Simulation summary

- hexagonal GaS (P63/mmc), starting from the wurtzite structure: DFT-HSE06 calculated band gap 0.00 eV; vs experiment: GaS (phase not stated): band gap 2.5 eV (indirect, bulk)
- Cs2AgGeBr5Cl (I4mm): DFT-PBEsol E_f -1.21 eV/atom